Simulation summary

[DFT-r2SCAN] CaPd2F11 [I4/mcm]: shear modulus = 26.2 GPa, Young's modulus = 68.4 GPa, Poisson ratio = 0.31, density = 3.91 g/cm³, hydrostatic bulk modulus = 58.1 GPa, universal anisotropy index = 0.35
[DFT-r2SCAN] Rb5ErHfMo6O24 [R-3c]: mean electron mass = 4.10 electron masses